Calculated properties

Q: What does DFT (r2SCAN) give for CsHfF5 [Amm2]?
A: The net spin moment is 0.00 μ_B/atom.

Q: What does DFT (r2SCAN) give for Sr$_2$(BH$_4$)I$_3$ [Pm]?
A: The net spin moment is 0.00 μ_B/atom.